Relaxed structures from a DFT study of an adlayer of NH2 on Al/Cu-terminated θ-CuAl2(101)

They can include metastable forms and reference structures, such as a clean host or a free molecule. Learned potentials proposed many of the starting structures, and made any amorphous part.

A slab (Al48Cu24H16N8), relaxed in rev-vdW-DF2 with the first 30 atoms held:
96
Lattice="12.0884 0 0 -3.0221 11.6434 0 0 0 22.5" pbc="T T F"
Al 3.979 2.763 6
Al 10.023 2.763 6
Al 0.957 6.644 6
Al 7.001 6.644 6
Al -2.065 10.525 6
Al 3.979 10.525 6
Cu 0 1.254 6.348
Cu 6.044 1.254 6.348
Cu 3.022 5.135 6.348
Cu 9.066 5.135 6.348
Cu 0 9.016 6.348
Cu 6.044 9.016 6.348
Al 0.957 3.626 6.696
Al 7.001 3.626 6.696
Al 3.979 7.507 6.696
Al 10.023 7.507 6.696
Al 0.957 11.388 6.696
Al 7.001 11.388 6.696
Al 2.065 1.235 7.896
Al 8.11 1.235 7.896
Al -0.957 5.116 7.896
Al 5.088 5.116 7.896
Al 2.065 8.997 7.896
Al 8.11 8.997 7.896
Cu 3.022 3.607 8.244
Cu 9.066 3.607 8.244
Cu 0 7.488 8.244
Cu 6.044 7.488 8.244
Cu 3.022 11.369 8.244
Cu 9.066 11.369 8.244
Al 5.028 2.051 8.579
Al 11.107 2.104 8.625
Al 2.048 5.973 8.591
Al 8.14 6.024 8.572
Al 5.058 9.823 8.587
Al -0.964 9.854 8.581
Al 6.964 3.595 9.639
Al 0.973 3.609 9.706
Al 0.92 11.404 9.738
Al 6.947 11.353 9.699
Al 3.958 7.454 9.757
Al 10.084 7.458 9.882
Cu 9.059 9.815 10.113
Cu 2.957 2.116 10.236
Cu 8.992 2.058 10.191
Cu 6.081 5.948 10.174
Cu 3.003 9.809 10.161
Al 4.148 4.336 10.336
Cu 0.035 5.94 10.264
Al 1.007 0.488 10.461
Al 7.008 0.456 10.505
Al 9.588 4.561 10.525
Al 1.122 8.196 10.48
Al 7.205 8.155 10.502
Al 5.198 9.719 11.485
Al -0.811 9.797 11.452
Al 11.071 1.835 11.597
Al 5.048 1.968 11.636
Cu -0.397 4.135 11.754
Cu 5.968 4.32 11.973
Cu 9.04 0.351 12.096
Cu 3.009 0.465 12.132
Cu 3.148 8.155 12.12
Cu 9.243 8.296 12.061
Al 1.844 10.579 12.234
Al 8.067 10.716 12.196
Al 7.659 2.675 12.256
Al 1.66 2.9 12.33
Al 1.589 6.185 12.348
Al 5.209 6.914 12.332
Al 7.922 5.927 12.491
Al -1.338 6.402 12.54
H 3.413 4.6 13.106
N 2.376 4.559 13.168
N 2.022 1.55 13.624
N 8.729 9.672 13.64
N 8.321 1.587 13.66
N 0.241 6.737 13.71
N 6.614 6.841 13.726
N 2.606 9.594 13.65
N 9.429 5.605 13.794
H 1.226 1.026 13.994
H 9.6 4.62 14.03
H 0.337 7.724 13.976
H 3.496 9.927 14.033
H 6.903 7.742 14.127
H -2.467 9.948 14.061
H 9.12 1.894 14.219
H 2.162 4.555 14.177
H 7.634 1.168 14.292
H 2.651 1.765 14.401
H 2.029 9.286 14.438
H 8.087 9.449 14.408
H 6.325 6.234 14.503
H 0.195 6.193 14.58
H 9.313 6.12 14.676

A slab (Al48Cu24H16N8), relaxed in rev-vdW-DF2 with the first 30 atoms held:
96
Lattice="12.0884 0 0 -3.0221 11.6434 0 0 0 22.5" pbc="T T F"
Al 3.979 2.763 6
Al 10.023 2.763 6
Al 0.957 6.644 6
Al 7.001 6.644 6
Al -2.065 10.525 6
Al 3.979 10.525 6
Cu 0 1.254 6.348
Cu 6.044 1.254 6.348
Cu 3.022 5.135 6.348
Cu 9.066 5.135 6.348
Cu 0 9.016 6.348
Cu 6.044 9.016 6.348
Al 0.957 3.626 6.696
Al 7.001 3.626 6.696
Al 3.979 7.507 6.696
Al 10.023 7.507 6.696
Al 0.957 11.388 6.696
Al 7.001 11.388 6.696
Al 2.065 1.235 7.896
Al 8.11 1.235 7.896
Al -0.957 5.116 7.896
Al 5.088 5.116 7.896
Al 2.065 8.997 7.896
Al 8.11 8.997 7.896
Cu 3.022 3.607 8.244
Cu 9.066 3.607 8.244
Cu 0 7.488 8.244
Cu 6.044 7.488 8.244
Cu 3.022 11.369 8.244
Cu 9.066 11.369 8.244
Al 5.047 2.07 8.573
Al 11.091 2.07 8.573
Al 2.1 6.004 8.593
Al 8.144 6.004 8.594
Al -0.98 9.837 8.58
Al 5.064 9.837 8.58
Al 0.952 3.612 9.673
Al 6.997 3.612 9.673
Al 0.914 11.39 9.708
Al 6.958 11.39 9.708
Al 4.026 7.446 9.884
Al 10.07 7.445 9.884
Cu 2.983 9.829 10.124
Cu 9.027 9.829 10.124
Cu 2.937 2.067 10.198
Cu 8.981 2.067 10.197
Cu 0.065 5.933 10.217
Cu 6.109 5.933 10.218
Al 4.041 4.333 10.387
Al 10.083 4.334 10.388
Al 0.977 0.453 10.468
Al 7.021 0.453 10.469
Al 1.091 8.196 10.483
Al 7.134 8.196 10.483
Al -0.881 9.768 11.46
Al 5.163 9.769 11.46
Al 5.012 1.89 11.573
Al 11.056 1.89 11.571
Cu -0.114 4.216 11.925
Cu 5.931 4.217 11.925
Cu 3.114 8.257 12.022
Cu 9.158 8.257 12.022
Cu 3.01 0.39 12.106
Cu 9.055 0.39 12.106
Al 1.504 2.53 12.249
Al 7.55 2.531 12.249
Al 1.776 10.469 12.223
Al 7.821 10.469 12.223
Al 1.425 6.176 12.464
Al 7.47 6.177 12.464
Al -1.511 6.29 12.501
Al 4.534 6.29 12.5
N 2.993 5.665 13.618
N 9.037 5.666 13.619
N 2.262 1.572 13.692
N 8.312 1.576 13.692
N -0.008 6.834 13.709
N 6.035 6.835 13.709
N 2.557 9.484 13.657
N 8.601 9.484 13.658
H 3.014 4.673 13.892
H 9.057 4.674 13.894
H -0.029 7.841 13.928
H 6.014 7.841 13.928
H 3.391 9.881 14.099
H 9.435 9.881 14.1
H 3.057 1.946 14.215
H 9.109 1.952 14.21
H 1.633 1.109 14.353
H 7.685 1.115 14.357
H 1.954 9.116 14.399
H 7.997 9.116 14.399
H 2.943 6.211 14.491
H 8.987 6.213 14.492
H -0.033 6.319 14.598
H 6.011 6.319 14.598

A slab (Al48Cu24H16N8), relaxed in rev-vdW-DF2 with the first 30 atoms held:
96
Lattice="12.0884 0 0 -3.0221 11.6434 0 0 0 22.5" pbc="T T F"
Al 3.979 2.763 6
Al 10.023 2.763 6
Al 0.957 6.644 6
Al 7.001 6.644 6
Al -2.065 10.525 6
Al 3.979 10.525 6
Cu 0 1.254 6.348
Cu 6.044 1.254 6.348
Cu 3.022 5.135 6.348
Cu 9.066 5.135 6.348
Cu 0 9.016 6.348
Cu 6.044 9.016 6.348
Al 0.957 3.626 6.696
Al 7.001 3.626 6.696
Al 3.979 7.507 6.696
Al 10.023 7.507 6.696
Al 0.957 11.388 6.696
Al 7.001 11.388 6.696
Al 2.065 1.235 7.896
Al 8.11 1.235 7.896
Al -0.957 5.116 7.896
Al 5.088 5.116 7.896
Al 2.065 8.997 7.896
Al 8.11 8.997 7.896
Cu 3.022 3.607 8.244
Cu 9.066 3.607 8.244
Cu 0 7.488 8.244
Cu 6.044 7.488 8.244
Cu 3.022 11.369 8.244
Cu 9.066 11.369 8.244
Al 5.006 2.057 8.583
Al 11.164 2.119 8.627
Al 2.012 5.95 8.584
Al 8.12 5.988 8.596
Al 5.038 9.832 8.624
Al -0.919 9.888 8.614
Al 6.968 3.595 9.631
Al 10.033 7.511 9.731
Al 6.945 11.386 9.71
Al 3.931 7.456 9.78
Al 0.996 3.623 9.887
Al 0.981 11.416 9.884
Cu 9.024 9.82 10.127
Cu 9.031 2.093 10.158
Cu 6.081 5.961 10.199
Cu 2.982 9.85 10.228
Cu 3.022 2.097 10.309
Cu -0.041 5.924 10.261
Al 0.974 0.497 10.399
Al 7.021 0.569 10.429
Al 4.015 4.439 10.379
Al 9.891 4.466 10.449
Al 1.066 8.178 10.505
Al 7.08 8.267 10.46
Al 11.147 1.968 11.528
Al -0.877 9.714 11.479
Al 5.136 9.841 11.609
Al 2.198 5.854 11.685
Al 5.147 1.91 11.817
Cu 5.95 4.226 11.898
Cu 2.769 0.368 12.102
Cu 9.015 0.491 12.104
Cu -0.248 4.214 12.085
Cu 3.115 8.178 12.13
Cu 9.098 8.307 12.086
Al 8.019 3.104 12.237
Al 7.841 6.009 12.15
Al 8.031 10.817 12.194
Al -1.528 6.457 12.285
Al 5.258 7.074 12.309
Al 1.848 2.9 12.42
Al 1.787 10.545 12.394
N 2.487 4.582 13.248
N 5.439 0.546 13.313
H 3.506 4.593 13.431
H 6.447 0.506 13.527
N 8.59 1.956 13.634
N 8.597 9.726 13.633
N 2.068 1.508 13.706
N -0.673 5.508 13.697
N 6.649 6.693 13.656
N 2.066 9.154 13.657
H 1.254 8.607 13.948
H 9.509 2.137 14.049
H 1.223 1.086 14.099
H 2.015 4.775 14.141
H 0.137 5.96 14.128
H 9.488 9.926 14.094
H 4.944 0.688 14.204
H 7.025 7.48 14.199
H 6.372 5.958 14.315
H 7.941 1.773 14.406
H -1.255 5.126 14.447
H 7.903 9.53 14.362
H 2.714 1.684 14.482
H 2.651 9.327 14.477

A slab (Al48Cu24H16N8), relaxed in rev-vdW-DF2 with the first 30 atoms held:
96
Lattice="12.0884 0 0 -3.0221 11.6434 0 0 0 22.5" pbc="T T F"
Al 3.979 2.763 6
Al 10.023 2.763 6
Al 0.957 6.644 6
Al 7.001 6.644 6
Al -2.065 10.525 6
Al 3.979 10.525 6
Cu 0 1.254 6.348
Cu 6.044 1.254 6.348
Cu 3.022 5.135 6.348
Cu 9.066 5.135 6.348
Cu 0 9.016 6.348
Cu 6.044 9.016 6.348
Al 0.957 3.626 6.696
Al 7.001 3.626 6.696
Al 3.979 7.507 6.696
Al 10.023 7.507 6.696
Al 0.957 11.388 6.696
Al 7.001 11.388 6.696
Al 2.065 1.235 7.896
Al 8.11 1.235 7.896
Al -0.957 5.116 7.896
Al 5.088 5.116 7.896
Al 2.065 8.997 7.896
Al 8.11 8.997 7.896
Cu 3.022 3.607 8.244
Cu 9.066 3.607 8.244
Cu 0 7.488 8.244
Cu 6.044 7.488 8.244
Cu 3.022 11.369 8.244
Cu 9.066 11.369 8.244
Al 5.051 2.058 8.589
Al 11.086 2.064 8.559
Al 2.091 6.007 8.581
Al 8.111 5.997 8.587
Al 5.055 9.84 8.587
Al -0.948 9.851 8.585
Al 0.962 3.607 9.673
Al 7.009 3.618 9.676
Al 0.918 11.397 9.741
Al 10.095 7.434 9.766
Al 6.978 11.351 9.762
Al 4.017 7.455 9.868
Cu 2.963 9.834 10.129
Cu 9.05 9.822 10.123
Cu 2.946 2.081 10.231
Cu 8.968 2.066 10.178
Cu 0.075 5.925 10.226
Cu 6.112 5.951 10.268
Al 1.023 0.444 10.424
Al 4.136 4.283 10.366
Al 10.087 4.347 10.384
Al 7 0.453 10.473
Al 1.064 8.203 10.479
Al 7.082 8.252 10.483
Al 11.066 1.902 11.475
Al 5.156 9.773 11.468
Al -0.961 9.696 11.595
Al 4.993 1.884 11.671
Cu -0.102 4.205 11.916
Cu 6.019 4.218 11.942
Cu 9.111 8.198 11.898
Cu 9.118 0.35 12.038
Cu 3.112 8.259 12.018
Cu 2.998 0.37 12.11
Al 1.693 10.397 12.235
Al 1.462 2.462 12.295
Al 7.56 2.45 12.263
Al 1.443 6.163 12.436
Al 8.07 10.534 12.372
Al -1.524 6.347 12.53
Al 4.599 6.346 12.47
Al 7.548 6.281 12.525
N 3.051 5.616 13.516
N 9.078 5.591 13.639
N 1.998 1.299 13.676
N 8.417 1.494 13.663
H 3.099 4.605 13.711
N 0.031 6.776 13.722
N 2.52 9.438 13.661
H 9.094 4.58 13.829
N 6.054 6.817 13.75
H 1.268 0.665 14.042
H 0.016 7.766 14.009
H 6.072 7.802 14.049
H 3.336 9.87 14.103
N 8.667 10.779 14.104
H 9.201 1.919 14.164
H 7.834 1.001 14.344
H 2.625 1.581 14.431
H 2.997 6.087 14.431
H 1.938 9.039 14.403
H 9.186 10.02 14.55
H 9.044 6.067 14.553
H 0.001 6.205 14.577
H 6.019 6.237 14.597
H 8.043 11.21 14.79

A slab (Al48Cu24H20N10), relaxed in rev-vdW-DF2 with the first 30 atoms held:
102
Lattice="12.0884 0 0 -3.0221 11.6434 0 0 0 22.5" pbc="T T F"
Al 3.979 2.763 6
Al 10.023 2.763 6
Al 0.957 6.644 6
Al 7.001 6.644 6
Al -2.065 10.525 6
Al 3.979 10.525 6
Cu 0 1.254 6.348
Cu 6.044 1.254 6.348
Cu 3.022 5.135 6.348
Cu 9.066 5.135 6.348
Cu 0 9.016 6.348
Cu 6.044 9.016 6.348
Al 0.957 3.626 6.696
Al 7.001 3.626 6.696
Al 3.979 7.507 6.696
Al 10.023 7.507 6.696
Al 0.957 11.388 6.696
Al 7.001 11.388 6.696
Al 2.065 1.235 7.896
Al 8.11 1.235 7.896
Al -0.957 5.116 7.896
Al 5.088 5.116 7.896
Al 2.065 8.997 7.896
Al 8.11 8.997 7.896
Cu 3.022 3.607 8.244
Cu 9.066 3.607 8.244
Cu 0 7.488 8.244
Cu 6.044 7.488 8.244
Cu 3.022 11.369 8.244
Cu 9.066 11.369 8.244
Al 5.082 2.126 8.615
Al 11.126 2.126 8.615
Al 2.031 5.968 8.569
Al 8.075 5.967 8.569
Al -0.959 9.887 8.654
Al 5.086 9.887 8.653
Al 1.043 3.607 9.769
Al 7.087 3.607 9.769
Al 3.92 7.497 9.774
Al 9.964 7.497 9.774
Al 0.944 11.455 9.871
Al 6.988 11.455 9.871
Cu -0.001 5.925 10.242
Cu 6.043 5.924 10.243
Cu 2.915 9.897 10.209
Cu 8.96 9.897 10.209
Al 3.87 4.566 10.326
Al 9.917 4.564 10.328
Al 0.951 0.619 10.363
Al 6.996 0.618 10.363
Cu 3.097 2.157 10.352
Cu 9.14 2.157 10.352
Al 0.962 8.303 10.443
Al 7.006 8.303 10.443
Al -1.006 9.788 11.581
Al 5.038 9.789 11.581
Al 2.087 5.984 11.678
Al 8.131 5.983 11.677
Al 5.16 1.756 11.905
Al 11.204 1.76 11.905
Cu -0.326 4.108 11.864
Cu 5.714 4.105 11.862
Cu 3.053 8.239 12.038
Cu 9.097 8.238 12.038
Cu 2.707 0.436 12.121
Cu 8.751 0.436 12.122
Al -0.889 6.987 12.293
Al 5.159 6.991 12.292
Al 1.819 3.061 12.422
Al 7.859 3.059 12.422
Al 1.581 10.395 12.442
Al 7.626 10.397 12.442
N 2.361 4.79 13.242
N 8.401 4.788 13.241
N 5.368 0.343 13.343
N 11.413 0.346 13.342
H 0.331 0.194 13.511
H 6.374 0.19 13.512
H 3.364 4.824 13.491
H 9.404 4.82 13.491
N 2.3 1.736 13.723
N 8.342 1.735 13.723
N 2.007 9.003 13.658
N 8.053 9.005 13.658
H 1.297 8.312 13.942
H 7.342 8.314 13.943
H 1.835 5.033 14.091
H 7.873 5.031 14.089
N -0.369 6.82 14.064
N 5.677 6.827 14.065
H 3.145 2 14.241
H 9.187 2.001 14.242
H 4.915 0.489 14.254
H 10.96 0.492 14.253
H 1.609 1.461 14.426
H 7.651 1.459 14.426
H -0.146 5.893 14.435
H 5.898 5.901 14.437
H 2.601 9.216 14.463
H 8.647 9.217 14.462
H -0.942 7.305 14.76
H 5.102 7.313 14.757

A slab (Al48Cu24H20N10), relaxed in rev-vdW-DF2 with the first 30 atoms held:
102
Lattice="12.0884 0 0 -3.0221 11.6434 0 0 0 22.5" pbc="T T F"
Al 3.979 2.763 6
Al 10.023 2.763 6
Al 0.957 6.644 6
Al 7.001 6.644 6
Al -2.065 10.525 6
Al 3.979 10.525 6
Cu 0 1.254 6.348
Cu 6.044 1.254 6.348
Cu 3.022 5.135 6.348
Cu 9.066 5.135 6.348
Cu 0 9.016 6.348
Cu 6.044 9.016 6.348
Al 0.957 3.626 6.696
Al 7.001 3.626 6.696
Al 3.979 7.507 6.696
Al 10.023 7.507 6.696
Al 0.957 11.388 6.696
Al 7.001 11.388 6.696
Al 2.065 1.235 7.896
Al 8.11 1.235 7.896
Al -0.957 5.116 7.896
Al 5.088 5.116 7.896
Al 2.065 8.997 7.896
Al 8.11 8.997 7.896
Cu 3.022 3.607 8.244
Cu 9.066 3.607 8.244
Cu 0 7.488 8.244
Cu 6.044 7.488 8.244
Cu 3.022 11.369 8.244
Cu 9.066 11.369 8.244
Al 5.082 2.113 8.642
Al 11.121 2.119 8.626
Al 8.036 5.946 8.585
Al 2.1 6.003 8.606
Al 5.011 9.828 8.598
Al -0.909 9.888 8.629
Al 10.01 7.479 9.631
Al 1.004 3.632 9.82
Al 6.973 3.654 9.843
Al 6.917 11.364 9.767
Al 4.009 7.501 9.908
Al 0.975 11.42 9.873
Cu 9.026 9.839 10.133
Cu 8.98 2.149 10.191
Cu 0.042 5.922 10.195
Cu 3.023 2.111 10.329
Al 4.031 4.432 10.345
Cu 6.076 5.978 10.326
Cu 2.973 9.843 10.316
Al 0.936 0.586 10.365
Al 9.952 4.535 10.363
Al 0.93 8.263 10.431
Al 6.992 8.337 10.431
Al 7.017 0.547 10.461
Al 11.088 2.075 11.519
Al -1.017 9.732 11.617
Al 2.168 5.72 11.704
Al 5.155 9.835 11.683
Al 8.175 5.948 11.793
Al 5.145 1.852 11.855
Cu 9.017 8.239 11.941
Cu 9.107 0.479 12.021
Cu 2.74 0.377 12.07
Cu -0.371 4.354 12.106
Cu 2.796 8.052 12.086
Cu 5.703 4.228 12.161
Al -1.062 6.975 12.184
Al 8.252 10.902 12.28
Al 1.56 2.727 12.427
Al 7.821 2.873 12.379
Al 5.017 6.959 12.422
Al 1.649 10.463 12.42
N 2.334 4.357 13.23
N 8.394 4.577 13.258
N 5.487 8.679 13.302
N 5.298 0.452 13.35
H 3.344 4.198 13.371
H 9.401 4.529 13.479
H 6.285 0.382 13.63
N -0.511 5.877 13.639
H 6.48 8.777 13.573
N 1.906 1.363 13.693
N 8.461 1.595 13.668
N 5.3 5.601 13.739
N 1.959 9.088 13.706
H 1.148 0.739 14.016
H 0.418 6.079 14.021
H 1.915 4.549 14.15
H 1.146 8.579 14.059
H 4.926 8.851 14.147
N 8.68 10.862 14.077
H 4.751 0.615 14.205
H 9.285 1.915 14.189
H 7.898 4.691 14.152
H 6.12 5.782 14.327
H 7.851 1.141 14.351
H 4.534 5.396 14.386
H -1.147 5.79 14.439
H 2.511 1.583 14.489
H 2.557 9.305 14.508
H 9.2 10.072 14.464
H 7.993 11.184 14.761

A slab (Al48Cu24H20N10), relaxed in rev-vdW-DF2 with the first 30 atoms held:
102
Lattice="12.0884 0 0 -3.0221 11.6434 0 0 0 22.5" pbc="T T F"
Al 3.979 2.763 6
Al 10.023 2.763 6
Al 0.957 6.644 6
Al 7.001 6.644 6
Al -2.065 10.525 6
Al 3.979 10.525 6
Cu 0 1.254 6.348
Cu 6.044 1.254 6.348
Cu 3.022 5.135 6.348
Cu 9.066 5.135 6.348
Cu 0 9.016 6.348
Cu 6.044 9.016 6.348
Al 0.957 3.626 6.696
Al 7.001 3.626 6.696
Al 3.979 7.507 6.696
Al 10.023 7.507 6.696
Al 0.957 11.388 6.696
Al 7.001 11.388 6.696
Al 2.065 1.235 7.896
Al 8.11 1.235 7.896
Al -0.957 5.116 7.896
Al 5.088 5.116 7.896
Al 2.065 8.997 7.896
Al 8.11 8.997 7.896
Cu 3.022 3.607 8.244
Cu 9.066 3.607 8.244
Cu 0 7.488 8.244
Cu 6.044 7.488 8.244
Cu 3.022 11.369 8.244
Cu 9.066 11.369 8.244
Al 5.083 2.12 8.63
Al 11.128 2.121 8.63
Al 2.038 5.952 8.577
Al 8.082 5.952 8.577
Al -0.97 9.875 8.644
Al 5.074 9.876 8.644
Al 3.917 7.494 9.717
Al 9.961 7.494 9.717
Al 1 3.619 9.823
Al 7.044 3.619 9.823
Al 0.921 11.433 9.836
Al 6.965 11.433 9.836
Cu 0.033 5.913 10.207
Cu 6.077 5.913 10.207
Cu 2.909 9.877 10.217
Cu 8.954 9.877 10.217
Cu 3.048 2.127 10.32
Cu 9.093 2.127 10.32
Al 0.907 0.628 10.36
Al 6.951 0.628 10.36
Al 3.986 4.472 10.353
Al 10.031 4.472 10.353
Al 0.959 8.259 10.473
Al 7.003 8.259 10.473
Al 2.175 5.919 11.648
Al 8.219 5.919 11.647
Al -1.018 9.756 11.596
Al 5.027 9.756 11.596
Al 5.138 1.906 11.841
Al 11.183 1.906 11.841
Cu 2.669 0.408 12.096
Cu 8.713 0.408 12.096
Cu -0.346 4.278 12.136
Cu 5.698 4.278 12.136
Cu 3.007 8.216 12.074
Cu 9.051 8.216 12.075
Al -0.984 6.967 12.189
Al 5.061 6.968 12.189
Al 1.767 2.958 12.395
Al 7.811 2.957 12.395
Al 1.593 10.465 12.386
Al 7.637 10.465 12.387
N 2.398 4.658 13.214
N 8.442 4.658 13.214
N 5.313 0.449 13.272
N 11.357 0.448 13.272
H 0.275 0.314 13.448
H 6.319 0.314 13.448
H 3.411 4.591 13.403
H 9.455 4.591 13.402
N 2.262 1.668 13.731
N 8.306 1.669 13.731
N -0.536 5.87 13.674
N 5.509 5.871 13.673
N 1.984 9.112 13.668
N 8.028 9.112 13.668
H 1.217 8.527 14.003
H 7.261 8.526 14.003
H 1.93 4.814 14.116
H 7.975 4.814 14.116
H 0.378 6.03 14.105
H 6.424 6.029 14.104
H 4.853 0.577 14.183
H 10.898 0.577 14.183
H 3.108 1.944 14.241
H 9.152 1.944 14.24
H 1.586 1.371 14.44
H 7.63 1.371 14.44
H -1.215 5.813 14.441
H 4.831 5.814 14.441
H 2.598 9.325 14.457
H 8.642 9.325 14.457

A slab (Al48Cu24H20N10), relaxed in rev-vdW-DF2 with the first 30 atoms held:
102
Lattice="12.0884 0 0 -3.0221 11.6434 0 0 0 22.5" pbc="T T F"
Al 3.979 2.763 6
Al 10.023 2.763 6
Al 0.957 6.644 6
Al 7.001 6.644 6
Al -2.065 10.525 6
Al 3.979 10.525 6
Cu 0 1.254 6.348
Cu 6.044 1.254 6.348
Cu 3.022 5.135 6.348
Cu 9.066 5.135 6.348
Cu 0 9.016 6.348
Cu 6.044 9.016 6.348
Al 0.957 3.626 6.696
Al 7.001 3.626 6.696
Al 3.979 7.507 6.696
Al 10.023 7.507 6.696
Al 0.957 11.388 6.696
Al 7.001 11.388 6.696
Al 2.065 1.235 7.896
Al 8.11 1.235 7.896
Al -0.957 5.116 7.896
Al 5.088 5.116 7.896
Al 2.065 8.997 7.896
Al 8.11 8.997 7.896
Cu 3.022 3.607 8.244
Cu 9.066 3.607 8.244
Cu 0 7.488 8.244
Cu 6.044 7.488 8.244
Cu 3.022 11.369 8.244
Cu 9.066 11.369 8.244
Al 5.076 2.11 8.639
Al 11.124 2.119 8.635
Al 2.106 6 8.614
Al 8.042 5.95 8.601
Al 5.012 9.826 8.601
Al -0.914 9.889 8.611
Al 9.986 7.497 9.655
Al 6.908 11.373 9.724
Al 0.998 3.634 9.816
Al 6.972 3.641 9.844
Al 4.018 7.501 9.902
Al 0.982 11.418 9.868
Cu 9.024 9.827 10.119
Cu 8.995 2.142 10.211
Cu 0.028 5.921 10.192
Cu 3.011 2.101 10.333
Al 4.022 4.437 10.346
Cu 6.085 5.978 10.33
Cu 2.995 9.84 10.319
Al 0.916 0.574 10.383
Al 9.956 4.538 10.361
Al 0.979 8.229 10.418
Al 7.015 8.339 10.442
Al 7.033 0.54 10.453
Al -0.957 9.738 11.484
Al 11.08 2.072 11.583
Al 2.165 5.732 11.703
Al 5.174 9.814 11.721
Al 5.147 1.838 11.833
Al 8.203 5.998 11.787
Cu 2.724 0.359 12.083
Cu 9.066 0.475 12.075
Cu 5.703 4.209 12.146
Cu -0.373 4.364 12.115
Cu 2.803 8.058 12.093
Cu 9.003 8.312 12.114
Al -1.066 6.978 12.175
Al 8.16 10.928 12.177
Al 1.567 2.741 12.415
Al 7.838 2.92 12.381
Al 4.977 6.897 12.422
Al 1.661 10.459 12.412
N 2.322 4.374 13.23
N 5.339 0.44 13.327
N 8.406 4.625 13.253
N 5.477 8.602 13.315
H 3.331 4.223 13.378
H 9.411 4.57 13.48
H 6.338 0.354 13.556
N -0.504 5.903 13.646
H 6.472 8.634 13.577
N 1.96 1.403 13.72
N 8.402 1.646 13.696
N 5.298 5.552 13.744
N 1.95 9.09 13.71
N 8.665 9.886 13.669
H 0.428 6.106 14.021
H -2.472 9.957 14.04
H 1.189 0.881 14.144
H 1.892 4.559 14.146
H 7.908 4.737 14.146
H 1.137 8.574 14.052
H 4.834 0.603 14.208
H 9.241 1.919 14.218
H 4.928 8.762 14.17
H 6.126 5.745 14.316
H 7.756 1.248 14.38
H 4.55 5.33 14.407
H -1.137 5.82 14.45
H 2.612 1.656 14.468
H 2.541 9.309 14.516
H 8.027 9.794 14.466

A slab (Al48Cu24H24N12), relaxed in rev-vdW-DF2 with the first 30 atoms held:
108
Lattice="12.0884 0 0 -3.0221 11.6434 0 0 0 22.5" pbc="T T F"
Al 3.979 2.763 6
Al 10.023 2.763 6
Al 0.957 6.644 6
Al 7.001 6.644 6
Al -2.065 10.525 6
Al 3.979 10.525 6
Cu 0 1.254 6.348
Cu 6.044 1.254 6.348
Cu 3.022 5.135 6.348
Cu 9.066 5.135 6.348
Cu 0 9.016 6.348
Cu 6.044 9.016 6.348
Al 0.957 3.626 6.696
Al 7.001 3.626 6.696
Al 3.979 7.507 6.696
Al 10.023 7.507 6.696
Al 0.957 11.388 6.696
Al 7.001 11.388 6.696
Al 2.065 1.235 7.896
Al 8.11 1.235 7.896
Al -0.957 5.116 7.896
Al 5.088 5.116 7.896
Al 2.065 8.997 7.896
Al 8.11 8.997 7.896
Cu 3.022 3.607 8.244
Cu 9.066 3.607 8.244
Cu 0 7.488 8.244
Cu 6.044 7.488 8.244
Cu 3.022 11.369 8.244
Cu 9.066 11.369 8.244
Al 5.06 2.107 8.576
Al 11.134 2.122 8.616
Al 2.067 6.004 8.616
Al 8.082 5.988 8.576
Al -0.984 9.87 8.576
Al 5.089 9.885 8.616
Al 1.01 3.649 9.708
Al 4.032 7.53 9.708
Al 7.054 11.411 9.707
Al 7.038 3.584 9.886
Al 10.06 7.465 9.886
Al 0.993 11.346 9.886
Cu 2.971 2.153 10.187
Cu 5.993 6.034 10.187
Cu 9.014 9.915 10.187
Cu 9.066 2.052 10.298
Cu 0.001 5.933 10.298
Cu 3.022 9.813 10.298
Al 0.944 0.575 10.441
Al 6.833 0.592 10.368
Al 3.967 4.457 10.441
Al 9.855 4.473 10.368
Al 6.988 8.338 10.441
Al 0.788 8.355 10.367
Al 5.05 2.087 11.618
Al 8.072 5.968 11.617
Al -0.994 9.85 11.618
Cu 8.723 0.175 11.793
Al 11.057 1.751 11.828
Cu -0.343 4.056 11.793
Al 1.991 5.63 11.829
Cu 2.678 7.935 11.793
Al 5.013 9.514 11.828
Cu 3.052 0.527 11.928
Cu 6.074 4.408 11.928
Cu 9.096 8.29 11.928
Al 1.636 2.69 12.375
Al 4.659 6.574 12.375
Al 7.681 10.454 12.375
Al 7.707 2.409 12.565
Al -1.359 6.29 12.565
Al 1.663 10.171 12.564
N 11.078 0.492 13.379
N 5.95 1.922 13.372
N 2.013 4.371 13.38
N 8.972 5.803 13.371
N 5.032 8.255 13.379
N -0.094 9.683 13.371
N 2.307 1.379 13.644
N 5.331 5.263 13.644
N 8.351 9.142 13.644
H 5.841 0.965 13.776
H 8.863 4.846 13.775
H -0.203 8.727 13.775
H -0.141 0.556 13.923
H 2.884 4.434 13.921
H 5.902 8.32 13.923
H 10.305 0.654 14.039
H 1.242 4.533 14.041
H 4.259 8.418 14.038
H 5.699 2.61 14.092
N 8.674 2.905 14.075
H 9.695 2.959 14.069
H 8.721 6.49 14.091
N -0.393 6.785 14.075
H 0.628 6.838 14.07
H -0.344 10.371 14.092
N 2.629 10.667 14.075
H 3.65 10.72 14.069
H 1.692 0.795 14.215
H 4.715 4.682 14.218
H 7.735 8.559 14.215
H 3.045 1.716 14.271
H 6.07 5.601 14.269
H 9.089 9.48 14.271
H 8.356 2.629 15.006
H -0.711 6.509 15.006
H 2.311 10.39 15.005
